{"formula": "free-standing TiO2 in the rutile structure (P42/mnm, (101) slab, thickness = 7 cation layers)", "case": "clean slab", "xc": "one-shot HSE06 on r2SCAN+rVV10 orbitals and geometries", "remark": "this method missed its lab check; the k-mesh can miss a band edge", "E_vac − E_VBM(bulk) averaged over both surfaces [eV]": 7.58}
{"formula": "clean amorphous InGaZnO4 surface", "xc": "HSE06 ΔSCF on r2SCAN+rVV10 geometries", "remark": "its lab check passed, but had no case like this; one small patch, and a learned potential made the glass; its calibration, in a metal, may not carry over", "interior In 3d5/2 BE (depth ≈ 5 Å, vs. E_vac, one-point calibration to experiment) [eV]": 450.50, "interior Ga 2p3/2 BE (depth ≈ 5 Å, vs. E_vac, one-point calibration to experiment) [eV]": 1123.15, "interior Zn 2p3/2 BE (depth ≈ 5 Å, vs. E_vac, one-point calibration to experiment) [eV]": 1027.30}
{"formula": "zirconia (ZrO2)", "sg": "Pca21, #29", "case": "P atom occupying an O lattice site, site 4a, local environment Zr: 3, O: 1, mean bond length at the site 2.23 Å", "xc": "r2SCAN with HSE06 band edges", "remark": "an unsure finite-size correction; the host's gap may be too narrow; this method missed its lab check", "(+5/+3) thermodynamic transition level above the valence band edge [eV]": 2.51, "(+5/+3) thermodynamic transition level below the conduction band edge [eV]": 2.99}
{"formula": "Mg and Ti co-doped wurtzite AlN (25% and 25% of cation sites, respectively)", "case": "stress-free, Al24Mg12Ti12N48 SQS supercell, one configuration", "xc": "r2SCAN+rVV10", "remark": "not checked against measurements", "unit-cell parameter a [Å]": 3.230, "unit-cell edge c [Å]": 5.011}
{"formula": "the sublimation 1/2 Mn2(C8H19N2)2(NEt2)2(s) → MnC12H29N3(g) (C8H19N2 has SMILES CC[N-]C(C)(C)CN(C)C)", "case": "molecular crystal, space group P-1, 2 formula units per primitive cell", "xc": "rev-vdW-DF2", "remark": "this method missed its lab check on differences between like compounds; the crystal's bond lengths may be wrong, to judge by measurements; this functional's sublimation energies depend on the pseudopotentials", "energy of sublimation in the static-lattice approximation [kJ/mol]": 161.7, "enthalpy of sublimation at 298 K, estimated as the static sublimation energy minus 2RT [kJ/mol]": 156.7}
{"formula": "Si(100)-(2×1) slab fully H-capped at the dimers, one H per dimer atom", "case": "etch step (*Si)2(*SiH)SiH + MeOH(g) → (*Si)2(*SiH)Si(OCH3) + H2(g) (MeOH replacing H), 1.18 nm² surface cell", "xc": "r2SCAN+rVV10", "interatomic Si-O distance in the activated complex (bond made by the reaction) [Å]": 1.87, "H-H distance at the transition state (a bond that the reaction forms) [Å]": 1.16, "oxygen-hydrogen distance in the transition-state geometry, for the bond that breaks [Å]": 1.12, "silicon-hydrogen distance in the transition-state geometry, for the bond that breaks [Å]": 1.79, "lower bound on the imaginary frequency of the first-order saddle point [cm⁻¹]": 1075}
{"formula": "aqueous conversion of [SbCl3(H2O)] (seesaw, singlet) to [SbCl3] (trigonal pyramidal, singlet)", "case": "balanced with H2O(l)", "xc": "r2SCAN-D4/SMD//B3LYP-D4 with no outer waters", "remark": "not checked against measurements", "standard free energy change ΔG° at 25 °C [kJ/mol]": -0.1}
{"formula": "trigonal lithium niobate", "case": "Cr atom occupying a Li lattice site, μ_i = μ_i(pure element) for every species", "xc": "r2SCAN with HSE06 band edges", "remark": "not checked against measurements", "defect formation enthalpy with the Fermi energy at midgap [eV]": -1.50, "most stable charge state with the Fermi level at midgap [e]": 2}
{"formula": "amorphous In-Ga-Zn oxide (In:Ga:Zn = 1:3:2)", "case": "O atom (neighbours Ga at 1.98 Å (which has 5 O), Zn at 1.98 Å (4 O), Ga at 2.02 Å (3 O), Zn at 2.05 Å (4 O); 3.27 Å from the defect) at an O vacancy holding one H (charge -1; as H on metal; the missing O was bonded to 1 In, 1 Ga and 2 Zn; nearest metals Zn at 1.4 Å, Ga at 1.6 Å, Zn at 2.3 Å, In at 2.4 Å and Ga at 3.4 Å)", "xc": "LAK on r2SCAN geometries", "remark": "such values missed their lab check; a learned potential made the glass; it may ionize in a larger cell; metals trap two of the electrons, and in HSE06 such forms are almost never as stable as charge +1", "nuclear quadrupole coupling constant C_Q of ¹⁷O [MHz]": -2.10, "quadrupolar asymmetry parameter η_Q": 0.33}
{"formula": "Ti_Mo+V_Te defect complex in free-standing 2H-MoTe2 single layer", "xc": "rev-vdW-DF2", "remark": "a lower bound, as the guest's own compounds aren't counted; not checked against measurements", "neutral defect formation energy under Mo-rich conditions, with μ_Ti referenced to hcp Ti [eV]": 1.44, "neutral defect formation energy under Te-rich conditions, with μ_Ti referenced to hcp Ti [eV]": 1.17}
{"formula": "gas-phase reaction Mo(OMe)5 → MoH(OMe)4 + HCHO", "xc": "PBE0-D3(BJ)", "remark": "not checked against measurements; the saddle lies below the separated products", "enthalpy of activation, ΔH‡, at T = 298 K for one step [kJ/mol]": 193.7, "activation entropy ΔS‡ at T = 298 K and p = 1 bar for a single step [J/(mol K)]": -6}
{"formula": "non-crystalline HfO2 layer over a non-crystalline InGaZn4O7 underlayer", "case": "Ga atom (bonded to 5 O at 1.86 to 2.00 Å; 5.9 Å into the amorphous InGaZn4O7 from the interface) in a stack", "xc": "PBEsol ΔSCF on HSE06 geometries", "remark": "atoms' shifts narrowly missed their lab check; one small model of the interface", "Ga 2p CLS vs. mean BE inside a-InGaZn4O7 [eV]": -0.04, "initial-state shift ΔE_B of the Ga 2p level relative to its mean in the interior of the amorphous InGaZn4O7 [eV]": -0.08, "final-state screening component of the Ga 2p XPS shift from the mean line in the bulk-like region of the amorphous InGaZn4O7 [eV]": 0.04}
{"formula": "La on the Hf sublattice paired with a missing O atom at the 180° ferroelectric domain wall on (100) in polar orthorhombic (Pca2₁) HfO2", "case": "with the tetragonal pattern reversed and the polar layers in register, charge +1, defect at (0, 0, 0) and (0.25, -0.25, -0.25) of the non-polar parent's cell, 3-fold O site, one defect per 51 Å² of wall, wall moving with oxygen crossing the cation plane", "xc": "r2SCAN on r2SCAN+rVV10 geometries", "remark": "not checked against measurements; the wall slides freely from some places; uncorrected for its images' field, which can attract the wall", "overall barrier to wall passage through the defect, lower-barrier direction [eV]": 1.110, "overall migration barrier of the domain wall past the defect in the harder direction [eV]": 1.403}
{"formula": "In-Ga-Zn oxide (amorphous, 4:2:3 metal atomic ratio)", "case": "O atom (bonded to 2 In and 2 Zn; 3.64 Å from the defect) at interstitial H (charge -1; as a hydroxyl; nearest metals In at 2.6 Å, In at 2.7 Å, In at 3.0 Å, Zn at 3.0 Å and In at 3.2 Å)", "xc": "LAK on r2SCAN geometries", "remark": "such values missed their lab check; a learned potential made the glass; metals trap two of the electrons, and in HSE06 such forms are almost never as stable as charge +1", "nuclear quadrupole coupling constant C_Q of ¹⁷O [MHz]": 1.47}
{"formula": "copper dialuminide (CuAl2)", "sg": "I4/mcm, #140", "case": "(100) surface plane, outer planes as cut: Al2/Cu2/Al2/Al2 at depths of 0.0/1.0/1.9/3.0 Å, axes: 6.0 × 6.0 × 4.9 Å", "xc": "optB88-vdW//rev-vdW-DF2", "remark": "not checked against measurements", "specific surface energy [J/m²]": 1.3}
{"formula": "initially bare InP(110), after adsorbing 0.7 HF per nm²", "case": "reaction HF(g) → HF(surface, split or whole), 1.47 nm² cell", "xc": "r2SCAN+rVV10", "remark": "this method missed its lab check on metals", "ΔE_r averaged over coverage from 0 to this value [eV]": -0.96}
{"formula": "Gd replacing Al at the 180° (11-20) DW in wurtzite-phase AlN", "case": "armchair inversion domain boundary, charge state 0, one defect per 107 Å² of wall area", "xc": "r2SCAN+rVV10", "remark": "not checked against measurements", "defect–domain-wall binding energy (positive = attractive) [eV]": 0.037, "abs(ΔE) between the two domains [eV]": 0.000}
{"formula": "clean Pd(111) surface after uptake of 11.4 H atoms/nm²", "case": "reaction 1/2 H2(g) → H(surface), 0.79 nm² surface cell", "xc": "rev-vdW-DF2//r2SCAN+rVV10", "remark": "r2SCAN+rVV10 missed its lab check; r2SCAN+rVV10's magnetism here may be an artefact", "ΔE_r averaged over coverage from 0 to this value [eV]": -0.50, "avg. reaction energy, initial coverage 7.6 nm⁻², final coverage as stated [eV]": -0.46}
{"formula": "transfer of one I atom from adsorbed cyclo[CH(SiI)CHCHCHCH] to the surface, giving cyclo[CH(Si)CHCHCHCH]*, on the silicon-terminated (10-12) facet of NbSi2", "xc": "r2SCAN+rVV10//rev-vdW-DF2", "remark": "not checked against measurements", "ΔE of reaction with adsorbates at infinite separation [eV]": -0.83}
{"formula": "near-interface V_O, amorphous HfO2 on 1L WSe2", "case": "2.5 Å into the amorphous HfO2 from interface 1, total charge +1, reaction: H in the O vacancy → the vacancy + H on a nearby anion", "xc": "HISS + transition-state theory with a kT/h prefactor", "remark": "one path at one site in one model; not checked against measurements", "log10(k_f/s⁻¹) with zero-point energy correction at 125 °C": -16.9, "log10(k_f/s⁻¹) with zero-point energy correction at 400 °C": -4.5, "zero-point-corrected log10 of the reverse reaction rate in s⁻¹ at 125 °C": 10.5, "zero-point-corrected log10 of the reverse reaction rate in s⁻¹ at 400 °C": 11.7}
{"formula": "gaseous TaOI", "case": "name: iodooxotantalum", "xc": "ωB97M-V//ωB97X-D3(BJ)", "remark": "the singlet is spin-contaminated, so the true gap may differ much; a ground state's spin is unsure", "singlet–triplet electronic energy gap (E_S − E_T) [eV]": 0.02}
{"formula": "a-HfO2/a-SiO2 capacitor with TiN(001) top and bottom electrodes and an extra 1.7 O atoms per nm²", "case": "added Si atom (bonded to 4 O at 1.62 to 1.68 Å; 3.4 Å into the amorphous HfO2 from the electrode's outer plane) at Si on Hf's site (3.4 Å into the amorphous HfO2 from the electrode's outer plane) in a stack", "xc": "r2SCAN ΔSCF", "remark": "atoms' shifts narrowly missed their lab check; one small model of the interface; includes a wider rearrangement of the stack; the oxide's binding energies are probably too high", "binding energy of the silicon 2p core level from the Fermi energy, calibrated using one experimental line [eV]": 103.18}
{"formula": "N dangling bond (backed by three Ga) with added H near the interface of SiO2 on the polar faces of Al0.25Ga0.75N", "case": "N-face Al0.25Ga0.75N(000-1)/SiO2, interface no. 2, 1.1 Å on the Al0.25Ga0.75N side", "xc": "r²SCAN", "remark": "one site in one model; shallow levels aren't counted; a lower structure may be missing", "sole stable charge state within the Al0.25Ga0.75N band gap [e]": 0.00}
{"formula": "Li2Pt", "sg": "P6/mmm, #191", "case": "DFT-r2SCAN optimised crystal structure", "xc": "r2SCAN with spin–orbit coupling + Boltzmann transport with a constant mean free path", "remark": "the same calculation in r2SCAN missed its lab check; the lattice has imaginary phonons at 295 K in one or more functionals; a component's sign depends on the scattering that is assumed; so anisotropic that a polycrystal's value can lie far from the mean", "ordinary low-field Hall coefficient R_H for B ∥ a at 295 K (negative for electrons) [×10⁻¹⁰ m³/C]": -2.14, "low-field ordinary R_H (295 K, H ∥ c) [×10⁻¹⁰ m³/C]": -4.13, "orientationally averaged weak-field ordinary Hall coefficient at 295 K [×10⁻¹⁰ m³/C]": -2.80}